DFT results

r²SCAN gives orthorhombic MoV<sub>6</sub>Nb (Amm2, #38) a logarithmic volume derivative of the magnetic moment of 8.58 and a modulus of hydrostatic compression of 158 GPa.

r2SCAN+U gives Cs3UCl6 (P21/c) an elastic stiffness C11 of 16.8 GPa, an elastic stiffness C12 of 13.7 GPa, an elastic stiffness C13 of 9.6 GPa, an elastic stiffness C22 of 24.9 GPa, an elastic stiffness C23 of 8.8 GPa and an elastic stiffness C33 of 20.7 GPa.

r2SCAN+U predicts that rhombohedral RhFeCa<sub>3</sub>O<sub>6</sub> (R-3c, #167) has a calcium electric field gradient (V<sub>zz</sub>) of -1.81 ×10²¹ V/m², a Ca-site field-gradient asymmetry parameter of 0.48, an abs(C<sub>Q</sub>) for Ca of 1.79 MHz, a highest ν<sub>NQR</sub>(Ca) of 0.374 MHz, an iron electric field gradient (V<sub>zz</sub>) of -6.44 ×10²¹ V/m² and a Fe-site field-gradient asymmetry parameter of 0.00.

HSE06 gives Mg2Al3VS8 (R-3m) a calculated E<sub>g</sub> of 2.38 eV.